Calculated properties

* Ge-doped polar orthorhombic Hf0.5Zr0.5O2 (Pca2₁) with Ge on 6.25% of cation sites, single-domain (001) epitaxial film at +1% in-plane biaxial strain, single Hf15Zr15Ge2O64 SQS, 1 ∥ long axis, 3 ∥ polarization defined relative to the fluorite phase: DFT-PBEsol (remark: not checked against measurements) elastic stiffness C11 254 GPa, elastic stiffness C22 358 GPa, elastic stiffness C33 357 GPa, elastic stiffness C23 124 GPa, elastic stiffness C13 80 GPa, elastic stiffness C12 92 GPa
* Cu in Fm-3m, [110] tensile deformation with full transverse and shear relaxation: DFT (r2SCAN) shortest Cu–Cu bond length at peak stress among bonds present in the unstrained crystal 2.5 Å, largest separation of initially neighboring copper atoms at the highest stress reached 2.72 Å
* self-trapped holes (a peroxide at charge +2) in amorphous InGaZnO4 of low density (4.75 g/cm³), on atoms within a few Å of an O site at the top of the valence band, originally bonded to Zn at 1.91 Å, Zn at 1.98 Å, In at 2.06 Å, Fermi level at the conduction band minimum, against the perfect film: DFT (r2SCAN) (remark: a learned potential made the glass; not checked against measurements, and a related check on crystals missed; a single hole may be bound too weakly; one site in one model) formation energy in charge state +1 1.57 eV
* interstitial H in amorphous In-Ga-Zn oxide (In:Ga:Zn = 2:1:2), 161-atom sample no. 4: HSE06 (relaxed in HSE06) + transition-state theory with r2SCAN prefactors (remark: a learned potential made the glass; the activation energy is too high, to judge by measurements; corrected for the glass's own relaxation) diffusion activation energy of the defect (charge state +1, 100–400 °C) 1.17 eV, log10 of the Arrhenius prefactor of the diffusivity in cm²/s for charge +1 between 100 and 400 °C -1.7